omega-phase titanium, pressurized to 6 GPa | PBEsol | electronic DOS in a window of about ±0.2 eV centered on the Fermi energy: 0.954 states/eV per atom
ordered Mg₀.₂₅Zn₀.₇₅S in P3m1, No. 156, at the lattice parameters of CdZn₃S₄ | PBEsol | bulk modulus K: 65 GPa
ordered Mg₀.₂Zn₀.₈S in R3m, No. 160, -3% (0001) biaxial strain | PET-OMat-S (machine-learned potential) | atomic volume: 20 Å³ per atom
HfWSiPd in Pmmm, No. 47, pressurized to 2.5 GPa | PBE | maximum first-shell bond length around tungsten: 3.031 Å | volume change: -1.310 %
HfP2S6 in Fdd2, +1% biaxial strain in the (001) plane, other dimensions held | TPSS (remark: doubtful) | CBM effective mass: 1.73 m_0
ScBiSb₂Te₆, two-dimensional structure | PBEsol | unit-cell edge length a: 4.214 Å | b-axis length: 7.366 Å | ⟨d_NN⟩: 2.940 Å | vertical distance between the top and bottom atoms: 7.313 Å | minimum first-shell coordination distance d_min of Bi: 2.956 Å | maximum first-shell bond length around bismuth: 3.287 Å
V₂S₅ (divanadium pentasulfide) in Cmmm, No. 65 | PBE | mass density: 2.832 g/cm^3 | ⟨d_NN⟩: 2.269 Å | unit-cell edge length a: 4.618 Å | b-axis length: 14.75 Å | unit cell dimension c: 4.513 Å | smallest separation between any vanadium atom and another atom: 2.210 Å; vs measured: V2S5 (phase not stated): density = 3 g/cm³ (288 to 298 K)
NaCoO₂ (sodium cobalt oxide) in Pmmn, No. 59 | PBE | net magnetization: 0.5 μB/atom
WS₂ (tungsten disulphide), two-dimensional structure, +4.5% uniaxial strain along the shortest lattice vector | GFN1-xTB (tight binding) (remark: without LO-TO splitting) | highest phonon wavenumber at q = 0 (without LO–TO splitting): 439 cm^-1
W₃S₅Se in Cm, No. 8, +3% (001) biaxial strain | PBE | calculated bandgap energy: 0.6 eV
Zr2Ti3N5 in C2/m | r2SCAN | minimum first-shell coordination distance d_min of Zr: 2.192 Å | maximum first-shell bond length around zirconium: 2.297 Å
PbGe₉ in C2, No. 5 | PW91 (remark: doubtful: it includes the strain energy of another functional's geometry) | formation energy from the elements: 0.2 eV/atom
PtSSe, two-dimensional structure, in-plane ε_xx = ε_yy = -1% | PBEsol | calculated smallest direct gap: 1.657 eV
Cu₂InGaO₄ in P2/m, No. 10 | PBE | formation energy from the elements: -1.2 eV/atom
WMo3S6Se2 in Cm | LDA (remark: doubtful) | CBM effective mass: 0.52 m_0
B₂NP in P3m1, No. 156, uniaxial [11̄00] strain of +1% | LDA (remark: without LO-TO splitting) | highest phonon wavenumber at q = 0 (without LO–TO splitting): 1008 cm^-1
Sr₂Mn₃O₅ in C2/m, No. 12 | PBE+U | formation energy from the elements: -2.4 eV/atom
CaCdCr₂O₆ in Pmc2₁, No. 26 | r2SCAN | net magnetization: 0.4 μB/atom
MnP-type nickel monosilicide, -1% (001) biaxial strain | rSCAN | electronic DOS in a window of about ±0.2 eV centered on the Fermi energy: 0.281 states/eV per atom
LiFeN in P6₃mc, No. 186, uniaxial [0001] strain of -0.75% | MACE-MPA-0 (machine-learned potential) (remark: doubtful: it relaxed to a cell whose proportions differ from the given one's by over 8%) | atomic volume: 10 Å³ per atom
MnO2 in I4/m, spins ferromagnetic | PBE | formation energy from the elements: -1.7 eV/atom; vs measured: MnO2 (pyrolusite, P42/mnm): formation enthalpy = -520 kJ/mol (298 K)
ordered Hf₀.₅Zr₀.₅O₂ in Cmmm, No. 65 | PBEsol | energy relative to the Pmmn phase: 30.29 meV per atom
B₂NAs in P6̄m2, No. 187 | rev-vdW-DF2 | unit-cell edge length a: 3.059 Å | mass density: 3.384 g/cm^3 | ⟨d_NN⟩: 1.766 Å
MoSSe in P3̄m1, No. 164 | LDA (remark: doubtful: it includes the strain energy of another functional's geometry) | E − E(P6̄m2 ordering): -2.726 meV per atom
ZrTiN2 in C2/m | PBEsol | smallest separation between any titanium atom and another atom: 2.124 Å
InGa₂As₃ in P3m1, No. 156 | PBEsol+D3(BJ) | formation energy from the elements: -0.2 eV/atom
BeCd₃S₂Se₂ in P3m1, No. 156, +0.5% (112̄0) biaxial strain | PBEsol | CBM effective mass: 0.12 m_0
MnFe₂Co₂Ni₇ in P4̄m2, No. 115 | MACE-MPA-0 (machine-learned potential) (remark: without LO-TO splitting) | highest phonon wavenumber at q = 0 (without LO–TO splitting): 261 cm^-1
CdZn₂Te₃ in C222₁, No. 20, +1.5% (100) biaxial strain | GLLB-SC | CBM effective mass: 0.09 m_0
W3Zr4MoSi8 in Pm | r2SCAN | formation energy from the elements: -0.4 eV/atom
CuBiTe₂ in R3m, No. 160 | LDA | minimum optical phonon frequency ω_min at the Γ point (imaginary modes negative): 15.12 cm^-1
Ba₂SrTi₃O₉ in Cm, No. 8, -0.5% (001) biaxial strain | PBE (remark: doubtful) | reciprocal of the direction-averaged inverse hole effective mass: 1.442 m_0